{"formula": "orthorhombic AuI (aurous iodide)", "sg": "Cmme", "xc": "r²SCAN+rVV10", "V_zz(I) [×10²¹ V/m²]": -60.7, "quadrupole asymmetry parameter for iodine": 0.86, "I quadrupolar coupling constant C_Q (absolute value) [MHz]": 1010, "highest nuclear quadrupole resonance frequency of iodine [MHz]": 273}
{"formula": "Sc2Pd4Sn3", "sg": "P-3m1", "xc": "r2SCAN meta-GGA", "V_zz(Sc) [×10²¹ V/m²]": 0.34, "quadrupole asymmetry parameter for scandium": 0.00, "Sc quadrupolar coupling constant C_Q (absolute value) [MHz]": 1.81, "highest nuclear quadrupole resonance frequency of scandium [MHz]": 0.387}
{"formula": "CaMg6Ga2", "sg": "P4/mmm", "xc": "r2SCAN meta-GGA", "V_zz(Ca) [×10²¹ V/m²]": 0.66, "quadrupole asymmetry parameter for calcium": 0.00, "Ca quadrupolar coupling constant C_Q (absolute value) [MHz]": 0.653, "highest nuclear quadrupole resonance frequency of calcium [MHz]": 0.140, "V_zz(Ga) [×10²¹ V/m²]": 0.03}
{"formula": "monoclinic Mg3ZnGa", "sg": "C2/m", "xc": "r2SCAN meta-GGA", "V_zz(Zn) [×10²¹ V/m²]": 2.07, "quadrupole asymmetry parameter for zinc": 0.79, "Zn quadrupolar coupling constant C_Q (absolute value) [MHz]": 6.11, "highest nuclear quadrupole resonance frequency of zinc [MHz]": 1.67, "V_zz(Ga) [×10²¹ V/m²]": -2.89, "quadrupole asymmetry parameter for gallium": 0.67}
{"formula": "MnAu2", "sg": "Cmcm", "xc": "r2SCAN meta-GGA", "V_zz(Mn) [×10²¹ V/m²]": 0.74, "quadrupole asymmetry parameter for manganese": 0.86, "Mn quadrupolar coupling constant C_Q (absolute value) [MHz]": 5.94, "highest nuclear quadrupole resonance frequency of manganese [MHz]": 1.61}
{"formula": "tetragonal KRu2P2", "sg": "I4/mmm", "xc": "r2SCAN meta-GGA", "V_zz(K) [×10²¹ V/m²]": -1.66, "quadrupole asymmetry parameter for potassium": 0.00, "K quadrupolar coupling constant C_Q (absolute value) [MHz]": 2.42, "highest nuclear quadrupole resonance frequency of potassium [MHz]": 1.21, "V_zz(Ru) [×10²¹ V/m²]": 7.47, "quadrupole asymmetry parameter for ruthenium": 0.00}
{"formula": "rhombohedral AlH3 (aluminum trihydride)", "sg": "R-3c", "xc": "r2SCAN meta-GGA", "V_zz(Al) [×10²¹ V/m²]": -0.03, "quadrupole asymmetry parameter for aluminum": 0.00, "Al quadrupolar coupling constant C_Q (absolute value) [MHz]": 0.108, "highest nuclear quadrupole resonance frequency of aluminum [MHz]": 0.032, "V_zz(H) [×10²¹ V/m²]": 1.34, "quadrupole asymmetry parameter for hydrogen": 0.14}
{"formula": "rhombohedral RbSn2(AsO4)3", "sg": "R-3c", "xc": "r2SCAN meta-GGA", "V_zz(Rb) [×10²¹ V/m²]": -8.21, "quadrupole asymmetry parameter for rubidium": 0.00, "Rb quadrupolar coupling constant C_Q (absolute value) [MHz]": 26.5, "highest nuclear quadrupole resonance frequency of rubidium [MHz]": 13.2, "V_zz(Sn) [×10²¹ V/m²]": -1.35, "quadrupole asymmetry parameter for tin": 0.00}
{"formula": "rhombohedral Cs5InPb8", "sg": "R-3m", "xc": "r2SCAN meta-GGA", "V_zz(In) [×10²¹ V/m²]": -10.8, "quadrupole asymmetry parameter for indium": 0.00, "In quadrupolar coupling constant C_Q (absolute value) [MHz]": 202, "highest nuclear quadrupole resonance frequency of indium [MHz]": 33.6}
{"formula": "Ti4BN2", "sg": "Cmcm", "xc": "r2SCAN meta-GGA", "V_zz(B) [×10²¹ V/m²]": 0.43, "quadrupole asymmetry parameter for boron": 0.52, "B quadrupolar coupling constant C_Q (absolute value) [MHz]": 0.425, "highest nuclear quadrupole resonance frequency of boron [MHz]": 0.222, "V_zz(N) [×10²¹ V/m²]": -0.91, "quadrupole asymmetry parameter for nitrogen": 0.22}
{"formula": "orthorhombic Bi2SeS2", "sg": "Immm", "xc": "r²SCAN+rVV10", "V_zz(Bi) [×10²¹ V/m²]": 14.4, "quadrupole asymmetry parameter for bismuth": 0.01, "Bi quadrupolar coupling constant C_Q (absolute value) [MHz]": 147, "highest nuclear quadrupole resonance frequency of bismuth [MHz]": 24.5, "V_zz(Se) [×10²¹ V/m²]": -27.1, "quadrupole asymmetry parameter for selenium": 0.11}
{"formula": "triclinic C19H14FeNO3Re", "sg": "P-1", "xc": "r²SCAN+rVV10", "V_zz(N) [×10²¹ V/m²]": -9.64, "quadrupole asymmetry parameter for nitrogen": 0.29, "N quadrupolar coupling constant C_Q (absolute value) [MHz]": 4.77, "highest nuclear quadrupole resonance frequency of nitrogen [MHz]": 3.92, "V_zz(Re) [×10²¹ V/m²]": 10.5, "quadrupole asymmetry parameter for rhenium": 0.35}